First-principles data

Q: What does r²SCAN give for Li2PbSiS4 (I-42m)?
A: The net spin moment is 0.00 μ_B/atom.

Q: What does r2SCAN+D4 give for Ho(IO₃)₃ (#14) (remark: 4f moments left out)?
A: The net spin moment is 0.00 μ_B/atom.

Q: What does r²SCAN give for LuOF (#166)?
A: The net spin moment is 0.00 μ_B/atom.

Q: What does r²SCAN give for KBa₂Ge₂Cl (#65)?
A: The net spin moment is 0.00 μ_B/atom.

Q: What does r²SCAN give for SrPbBi (#194)?
A: The net spin moment is 0.00 μ_B/atom.

Task: estimate the r²SCAN result for ScTcB2 (I41md).
Answer: net spin moment 0.00 μ_B/atom

Q: What does r²SCAN give for Y₃In₃SnTe₇ (#146)?
A: The net spin moment is 0.00 μ_B/atom.

Q: What does PBEsol give for BaPd₂P₂ (#139)?
A: The net spin moment is 0.00 μ_B/atom.

Task: estimate the r²SCAN result for Li₂Sb (#225).
Answer: net spin moment 0.00 μ_B/atom

Q: What does r²SCAN give for CsTaTe₃ (#194)?
A: The net spin moment is 0.00 μ_B/atom.

Task: estimate the r2SCAN+rVV10 result for BaI₄ (#8).
Answer: net spin moment 0.00 μ_B/atom

Q: What does r²SCAN give for Ra₂LaTaO₆ (#12)?
A: The net spin moment is 0.00 μ_B/atom.

Task: estimate the r²SCAN result for Ca₂ScAsS₂ (#139).
Answer: net spin moment 0.00 μ_B/atom

Q: What does r²SCAN give for La₃AlP (#63)?
A: The net spin moment is 0.23 μ_B/atom.

Task: estimate the r²SCAN result for MgNiZnSi (P63mc).
Answer: net spin moment 0.00 μ_B/atom

Task: estimate the HSE06 result for NaCaScF₆ (#143).
Answer: net spin moment 0.00 μ_B/atom

Task: estimate the r2SCAN+rVV10 result for K₂GaAs₂ (#62).
Answer: net spin moment 0.00 μ_B/atom

Q: What does r2SCAN+rVV10 give for Yb₃SbN (#221)?
A: The net spin moment is 0.00 μ_B/atom.

Task: estimate the r²SCAN result for K₂CoCuH₆ (#139).
Answer: net spin moment 0.00 μ_B/atom

Q: What does r²SCAN give for ThAuSn (#44)?
A: The net spin moment is 0.00 μ_B/atom.

Task: estimate the r²SCAN result for NaTl3Cl4 (Pm-3m).
Answer: net spin moment 0.00 μ_B/atom

Task: estimate the r2SCAN+rVV10 result for NaCuCO₃ (#62).
Answer: net spin moment 0.00 μ_B/atom

Q: What does r2SCAN+rVV10 give for SnTe₂ (#140)?
A: The net spin moment is 0.00 μ_B/atom.

Task: estimate the r²SCAN result for La3AgGeO7 (P63).
Answer: net spin moment 0.00 μ_B/atom